DFT results

[DFT (r2SCAN)] tetragonal MnPd7As2Te2 (space group I4/mmm, no. 139): mean net atomic charge of Mn from Bader analysis = 0.96 e, mean net atomic charge of Pd from Bader analysis = -0.22 e, mean net atomic charge of As from Bader analysis = 0.19 e, mean net atomic charge of Te from Bader analysis = 0.11 e
[DFT (r2SCAN)] monoclinic Ca3Cu4Ga2 (space group C2/m, no. 12): mean net atomic charge of Ca from Bader analysis = 1.35 e, mean net atomic charge of Cu from Bader analysis = -0.70 e, mean net atomic charge of Ga from Bader analysis = -0.63 e
[r2SCAN+rVV10] monoclinic In5Sn2Bi5 (space group C2/m, no. 12): mean net atomic charge of In from Bader analysis = 0.14 e, mean net atomic charge of Sn from Bader analysis = 0.00 e, mean net atomic charge of Bi from Bader analysis = -0.14 e
[r2SCAN+rVV10] triclinic C27H29NO6S (space group P1, no. 1): mean net atomic charge of C from Bader analysis = 0.14 e, mean net atomic charge of H from Bader analysis = 0.07 e, mean net atomic charge of O from Bader analysis = -1.21 e, mean net atomic charge of N from Bader analysis = -1.11 e, mean net atomic charge of S from Bader analysis = 2.59 e